Compound & Symmetry & System & Method & Result \\
\hline
La$_{2}$Cu$_{3}$AuAs$_{4}$ & C222 & Pd incorporated on the Cu sublattice ($\mathrm{Pd_{Cu}}$) (4-fold site), 1-in-9 replacement & PBEsol & density of states N(E) averaged over approximately E$_{F}$ ± 0.4 eV 0.241 states/eV per atom \\
NbRu$_{2}$Ni & P4/mmm & - & PBEsol & density of states N(E) averaged over approximately E$_{F}$ ± 0.4 eV 0.835 states/eV per atom \\
Hf2Ga2Al & Fdd2 & neutral Al-on-Hf antisite, 30-atom cell & PBEsol & density of states N(E) averaged over approximately E$_{F}$ ± 0.4 eV 0.461 states/eV per atom \\
Y3Mn2Ge7 & Cmmm & - & PBEsol & density of states N(E) averaged over approximately E$_{F}$ ± 0.4 eV 0.573 states/eV per atom \\
LaFeAl$_{11}$ & P$\bar{1}$ & neutral Al interstitial ($\mathrm{Al_{i}}$), periodic cell with 26 atoms & HSE06 & density of states N(E) averaged over approximately E$_{F}$ ± 0.4 eV 0.368 states/eV per atom \\
Cu3Au-type PtCu$_{3}$ & - & Er incorporated on the Pt sublattice ($\mathrm{Er_{Pt}}$), 1-in-8 replacement & r2SCAN & density of states N(E) averaged over approximately E$_{F}$ ± 0.4 eV 0.467 states/eV per atom; spin polarization near the Fermi level -25.40 %; total spin moment per cell 2.893 μ_B; largest on-site spin moment 2.736 μ_B \\
CaNb$_{2}$IrPt & Fmm2 & - & LDA & density of states N(E) averaged over approximately E$_{F}$ ± 0.4 eV 0.754 states/eV per atom \\
rock-salt InP & Fm$\bar{3}$m & - & PBEsol & density of states N(E) averaged over approximately E$_{F}$ ± 0.4 eV 0.511 states/eV per atom \\
Ge7Si4C3 & Cm & N substituting for C (site 1 of 3), 1 in 9 & HSE06 & density of states N(E) averaged over approximately E$_{F}$ ± 0.4 eV 0.065 states/eV per atom \\
Ru$_{6}$NiAl$_{7}$ & R$\bar{3}$ & Si incorporated on the Al sublattice ($\mathrm{Si_{Al}}$) (next to 1 Ni and 7 Ru), 1-in-14 replacement & r2SCAN+SOC & density of states N(E) averaged over approximately E$_{F}$ ± 0.4 eV 0.590 states/eV per atom \\
Chevrel-phase Mo$_{6}$BiSe$_{8}$ & - & - & r2SCAN+rVV10 & density of states N(E) averaged over approximately E$_{F}$ ± 0.4 eV 0.365 states/eV per atom \\
D022 TaAl$_{3}$ & I4/mmm & Be incorporated on the Al sublattice ($\mathrm{Be_{Al}}$) (site 1 of 2), 1-in-27 replacement & r2SCAN & density of states N(E) averaged over approximately E$_{F}$ ± 0.4 eV 0.187 states/eV per atom \\